Computed values

Within optB86b-vdW, BiSbNb2Cl16 in C2, No. 5 is found to have a me* of 2.30 m_e. Within GGA-PBE, a (10-10)-oriented L11 PtCu surface in R-3m, No. 166 (5.5 Å film) is found to have a mean nearest-neighbour distance of 2.591 Å, a film thickness t from the outermost nuclear positions of 4.588 Å and a minimum distance between any two atoms of 2.550 Å. When NaBiSe2 (NaCl type, disordered cations, Fm-3m) is measured, the density is 6.4 g/cm³ (powder, pycnometer). NaBiSe2 in Fd-3m was studied in GGA-PBE, where its a-axis lattice constant equals 12.07 Å, its ρ equals 5.892 g cm⁻³, its mean nearest-neighbour distance equals 2.998 Å and its average distance between Bi and its 6 nearest neighbours equals 2.979 Å. Within LDA, substitutional Ge on the In site (Ge_In) (site 4 of 5) in In5GaP3As3 in P3m1, No. 156 (1 in 20) is found to have a substitution energy E_sub of 0.98 eV. Within GGA-PBEsol, YAl3P3N in Cm, No. 8 is found to have a me* of 0.47 m_e. Within r²SCAN, a (010)-oriented TiMo2 surface in Fmmm, No. 69 (11.4 Å film) is found to have a WF of 4.55 eV. Within PBE+D3(BJ), a neutral Nb-on-Mo antisite defect (Nb_Mo) (site 1 of 2) in NbWMo2S8 in Pmm2, No. 25 (24-atom cell) is found to have an average nearest-neighbor outward relaxation at the defect site of 0.030 Å and a largest displacement of a host atom of 0.032 Å. Within GGA-PBEsol, a (11-20)-oriented NbMoN2 surface in P-6m2, No. 187 (4.3 Å film) is found to have an average DOS within approximately ±0.2 eV of the Fermi level of 0.605 states/eV per atom. Within SevenNet-l3i5 (machine-learned potential), Sn2Ge2HfSi3O16 in Pmm2, No. 25 is found to have a formation energy of -2.10 eV atom⁻¹. a (010)-oriented YIn2Cu3O6 surface in C2/m, No. 12 (10.1 Å film) was studied in GGA-PBEsol, where its ionization potential equals 4.68 eV. Within GGA-PBEsol, InAl2GaO6 in R3, No. 146 is found to have a me* of 0.31 m_e. Within GGA-PBE, substitutional I on the S site (I_S) in a sheet of GeSSe (1 in 12) (remark: doubtful) is found to have a WF of 5.77 eV.